PBEsol+D3 gives a CdO3Zn2(11-20) slab [P3m1, #156] (5.1 Å slab) (remark: doubtful: it includes the strain energy of another functional's geometry) a surface energy per unit area of 1.24 J/m^2.
LDA gives the (110) surface of AgAlTe2 [I-42d] (11.0 Å film) a surface energy per unit area of 0.41 J/m^2.
LDA predicts that a C3Hf4N(11-20) slab [R-3m, #166] (8.2 Å slab) (remark: doubtful: it includes the strain energy of another functional's geometry) has a surface energy per unit area of 3.83 J/m^2.
PBE gives a B31 MnP(001) slab (5.9 Å slab) a surface energy per unit area of 1.95 J/m^2.
LDA predicts that a Pd(110) slab [Fm-3m, #225] (4.1 Å slab) (remark: doubtful: it includes the strain energy of another functional's geometry) has a surface energy per unit area of 2.24 J/m^2. Measurements on Pd (fcc, Fm-3m) find a mean surface energy of 2.1 J/m².
PET-OMat-S (machine-learned potential) gives an Al2GaN4Y(010) slab [C2/m, #12] (7.7 Å slab) a surface energy per unit area of 1.95 J/m^2.
PBE+D3 gives the (11-20) surface of InGaSb2 [P3m1] (8.9 Å film) (remark: doubtful: it includes the strain energy of another functional's geometry) a surface energy per unit area of 0.45 J/m^2.
PBE gives a BaCu(10-10) slab [P63/mmc, #194] (11.6 Å slab) a surface energy per unit area of 0.57 J/m^2.